Calculated properties

one-shot HSE06 on r2SCAN+rVV10 orbitals and geometries run on a free-standing (001) film of 10 cation layers cut from rutile (P42/mnm) TiO2, 2×2 cell, with 8 H2O taken up on each face per 84 Å² cell (remark: not checked against measurements; these methods wrongly put other TiO2 phases below rutile) finished: energy relative to bulk rutile (P42/mnm) and isolated H2O at 0 K = -37.1 meV per cation
PBEsol on r2SCAN+rVV10 geometries run on free-standing rutile (P42/mnm) GeO2(101) slab with 6 cation layers, 2×1 surface unit cell, area 46 Å², H2O adsorbed on both sides, 2 on each (remark: not checked against measurements) finished: energy relative to bulk rutile (P42/mnm) and isolated H2O at 0 K = 99.9 meV per cation